Calculated properties

rock-salt MgO with 8 Be for Mg in 16 formula units, one quasi-random cell, stress-free, space group P1, pseudocubic axes a ≤ b ≤ c
functional: PBEsol on r2SCAN+rVV10 geometries
remark: this method missed its lab check; the rock-salt cell is probably only metastable
aa component of the electronic dielectric tensor: 3.12
ε^∞_bb: 3.16
high-frequency dielectric constant along c: 3.13

rutile TiO2 with 1 Be for Ti and 1 interstitial Be in 8 formula units, lowest arrangement found, stress-free, space group P1, the ideal rutile cell's axes a ≤ b
functional: PBEsol on r2SCAN+rVV10 geometries
remark: this method missed its lab check; the rutile cell is partly reconstructed
aa component of the electronic dielectric tensor: 6.40
ε^∞_bb: 6.38
high-frequency dielectric constant along c: 7.19

rutile TiO2, (111) film at -1% biaxial strain, space group C2/m, the ideal rutile cell's axes a ≤ b
functional: GGA-PBEsol
remark: the same calculation in PBEsol on the r2SCAN+rVV10 structure missed its lab check; its symmetry isn't settled
aa component of the electronic dielectric tensor: 7.39
ε^∞_bb: 7.39
high-frequency dielectric constant along c: 8.77

rutile TiO2 with 2 Bi_Ti and 1 V_O per 12-f.u. cell, lowest arrangement found, stress-free, space group P1, the ideal rutile cell's axes a ≤ b
functional: LDA
remark: the same calculation in PBEsol on the r2SCAN+rVV10 structure missed its lab check; the rutile cell is partly reconstructed; the rutile cell can't hold a distortion that may lower it
aa component of the electronic dielectric tensor: 6.73
ε^∞_bb: 6.81
high-frequency dielectric constant along c: 7.35

a (100) superlattice of anatase TiO2 and SnO2, 1 and 1 cation planes in turn, stress-free, space group Pmma, the ideal anatase cell's axes
functional: GGA-PBEsol
remark: the same calculation in PBEsol on the r2SCAN+rVV10 structure missed its lab check
aa component of the electronic dielectric tensor: 5.61
ε^∞_bb: 5.13
high-frequency dielectric constant along c: 5.10

perovskite SrTiO3 with 1 Zn for Ti and 2 La for Sr in 8 formula units, lowest arrangement found, stress-free, space group P1, pseudocubic axes a ≤ b ≤ c
functional: GGA-PBEsol
remark: the same calculation in PBEsol on the r2SCAN+rVV10 structure missed its lab check
aa component of the electronic dielectric tensor: 5.87
ε^∞_bb: 5.93
high-frequency dielectric constant along c: 5.87

Hf-doped rutile TiO2 (1 Hf replacing Ti in 8 formula units), (101) film clamped to the lattice of RuO2, space group P-1, the ideal rutile cell's axes
functional: PBEsol on r2SCAN+rVV10 geometries
remark: this method missed its lab check; for one orientation of the dopants
aa component of the electronic dielectric tensor: 7.14
ε^∞_bb: 6.89
high-frequency dielectric constant along c: 8.13

perovskite BaTiO3 with 5 Ca for Ba in 8 formula units, one quasi-random cell, stress-free, space group Pmm2, pseudocubic axes a ≤ b ≤ c
functional: PBEsol on r2SCAN+rVV10 geometries
remark: this method missed its lab check
aa component of the electronic dielectric tensor: 6.07
ε^∞_bb: 6.09
high-frequency dielectric constant along c: 5.40

periodic (001) heterostructure of rutile-structured TiO2 and GeO2, 5 and 1 cation planes in turn, stress-free, space group C2/m, the ideal rutile cell's axes a ≤ b
functional: PBEsol on r2SCAN+rVV10 geometries
remark: this method missed its lab check
aa component of the electronic dielectric tensor: 6.73
ε^∞_bb: 6.73
high-frequency dielectric constant along c: 8.00

perovskite-phase CaTiO3 with Zr occupying 4 of the Ti sites in 8 formula units, one quasi-random cell, stress-free, space group P1, pseudocubic axes a ≤ b ≤ c
functional: PBEsol on r2SCAN+rVV10 geometries
remark: this method missed its lab check
aa component of the electronic dielectric tensor: 5.14
ε^∞_bb: 5.21
high-frequency dielectric constant along c: 5.20

rutile TiO2 supercell (8 formula units) containing 1 interstitial H plus 1 N substituting for O, lowest arrangement found, stress-free, space group Cm, the ideal rutile cell's axes a ≤ b
functional: r2SCAN+rVV10
remark: not checked against measurements; from finite fields, so perhaps 2-3% low
aa component of the electronic dielectric tensor: 6.35
ε^∞_bb: 6.47
high-frequency dielectric constant along c: 7.59

perovskite-phase BaTiO3 with Ge occupying 1 of the Ti sites in 8 formula units, stress-free, space group R3m, pseudocubic axes a ≤ b ≤ c
functional: GGA-PBEsol
remark: the same calculation in PBEsol on the r2SCAN+rVV10 structure missed its lab check
aa component of the electronic dielectric tensor: 5.98
ε^∞_bb: 5.98
high-frequency dielectric constant along c: 5.98

nitrogen- and fluorine-doped TiO2 anatase (1 N and 1 F in place of oxygen in 8 formula units), lowest arrangement found, stress-free, space group Cmm2, the ideal anatase cell's axes a ≤ b
functional: LDA
remark: the same calculation in PBEsol on the r2SCAN+rVV10 structure missed its lab check
aa component of the electronic dielectric tensor: 6.82
ε^∞_bb: 6.92
high-frequency dielectric constant along c: 6.33

rutile TiO2, (100) film strained 50% of the way to the lattice of IrO2, space group P42nm, the ideal rutile cell's axes
functional: LDA
remark: the same calculation in PBEsol on the r2SCAN+rVV10 structure missed its lab check; functionals give different space groups
aa component of the electronic dielectric tensor: 7.61
ε^∞_bb: 7.59
high-frequency dielectric constant along c: 8.42

rutile TiO2 with 2 Al_Ti and 1 V_O per 16-f.u. cell, lowest arrangement found, (101) film at +2% biaxial strain, space group P1, the ideal rutile cell's axes
functional: GGA-PBEsol
remark: the same calculation in PBEsol on the r2SCAN+rVV10 structure missed its lab check; the rutile cell can't hold a distortion that may lower it; for one orientation of the dopants
aa component of the electronic dielectric tensor: 5.93
ε^∞_bb: 5.97
high-frequency dielectric constant along c: 7.36

TiO2 in the rutile structure with Ti partially replaced by Sc and V (1 and 1, respectively, in 8 formula units), lowest arrangement found, stress-free, space group P1, the ideal rutile cell's axes a ≤ b
functional: GGA-PBEsol
remark: the same calculation in PBEsol on the r2SCAN+rVV10 structure missed its lab check
aa component of the electronic dielectric tensor: 6.58
ε^∞_bb: 6.56
high-frequency dielectric constant along c: 7.89

perovskite SrTiO3, (001) film clamped to the lattice of SrNbO3, space group Ima2, pseudocubic axes a ≤ b
functional: PBEsol on r2SCAN+rVV10 geometries
remark: this method missed its lab check
aa component of the electronic dielectric tensor: 5.43
ε^∞_bb: 5.43
high-frequency dielectric constant along c: 5.93

perovskite PrScO3, stress-free, space group Pnma, pseudocubic axes a ≤ b ≤ c
functional: r2SCAN+rVV10
remark: not checked against measurements; from finite fields, so perhaps 2-3% low
aa component of the electronic dielectric tensor: 4.43
ε^∞_bb: 4.63
high-frequency dielectric constant along c: 4.63

perovskite SrTiO3 with 7 Ca for Sr in 8 formula units, one quasi-random cell, stress-free, space group Pm, pseudocubic axes a ≤ b ≤ c
functional: LDA
remark: the same calculation in PBEsol on the r2SCAN+rVV10 structure missed its lab check
aa component of the electronic dielectric tensor: 6.31
ε^∞_bb: 6.28
high-frequency dielectric constant along c: 6.32

perovskite CaTiO3 with 2 La for Ca and 2 Ga for Ti in 8 formula units, one quasi-random cell, stress-free, space group Pm, pseudocubic axes a ≤ b ≤ c
functional: GGA-PBEsol
remark: the same calculation in PBEsol on the r2SCAN+rVV10 structure missed its lab check
aa component of the electronic dielectric tensor: 5.82
ε^∞_bb: 5.81
high-frequency dielectric constant along c: 5.69

perovskite SrTiO3 with 1 Al for Ti and 1 interstitial H in 4 formula units, lowest arrangement found, stress-free, space group P1, pseudocubic axes a ≤ b ≤ c
functional: GGA-PBEsol
remark: the same calculation in PBEsol on the r2SCAN+rVV10 structure missed its lab check
aa component of the electronic dielectric tensor: 5.23
ε^∞_bb: 5.43
high-frequency dielectric constant along c: 5.17

MgO:Be (rock salt, 4 Be_Mg in 16 f.u.), one quasi-random cell, (111) film at -1% biaxial strain, space group P1, pseudocubic axes a ≤ b ≤ c
functional: PBEsol on r2SCAN+rVV10 geometries
remark: this method missed its lab check; for one orientation of the dopants
aa component of the electronic dielectric tensor: 3.16
ε^∞_bb: 3.17
high-frequency dielectric constant along c: 3.17

Sc-doped anatase TiO2 (3 Sc substituting for Ti and 1 interstitial Sc per 16 formula units), lowest arrangement found, stress-free, space group P1, the ideal anatase cell's axes a ≤ b
functional: PBEsol on r2SCAN+rVV10 geometries
remark: this method missed its lab check
aa component of the electronic dielectric tensor: 6.21
ε^∞_bb: 5.92
high-frequency dielectric constant along c: 5.65

(V + N)-doped rutile TiO2 (8-f.u. cell, 2 Ti replaced with V, 2 O replaced with N), lowest arrangement found, stress-free, space group P1, the ideal rutile cell's axes a ≤ b
functional: LDA
remark: the same calculation in PBEsol on the r2SCAN+rVV10 structure missed its lab check
aa component of the electronic dielectric tensor: 8.30
ε^∞_bb: 8.16
high-frequency dielectric constant along c: 9.34